Calculated properties

At the r2SCAN + SOC level, monoclinic ZnSnSbAs [Cc, no. 9] (remark: The undoped crystal's own electrons and holes change the coefficient by 10 μV/K or more up to 10¹⁸ per cm³ at 300 K, up to 10¹⁹ at 600 K and up to 10¹⁹ at 900 K, and the second set's often at heavier doping and lower temperature too. Those values, of which some even have their sign reversed, hang on the gap, and on giving electrons and holes the same relaxation time. r2SCAN usually makes a gap too narrow. HSE06 gives these bands a gap of 0.45 eV) shows a thermopower S (undoped, best-conducting direction, 300 K) of -82 μV/K, a thermopower S (undoped, best-conducting direction, 600 K) of -69 μV/K, a thermopower S (undoped, best-conducting direction, 900 K) of -78 μV/K, a thermoelectric power of the undoped crystal along its second-best conducting axis at 300 K of -169 μV/K, a thermoelectric power of the undoped crystal along its second-best conducting axis at 600 K of -136 μV/K and a thermoelectric power of the undoped crystal along its second-best conducting axis at 900 K of -140 μV/K.
According to r2SCAN+U, trigonal SrMn(PO4)2 [P-3, no. 147] (T = 300 K) has a κ_lat (a axis) of 3.3 W/(m K), a phonon thermal conductivity along b of 3.3 W/(m K) and a lattice thermal conductivity κl in the c direction of 1.7 W/(m K).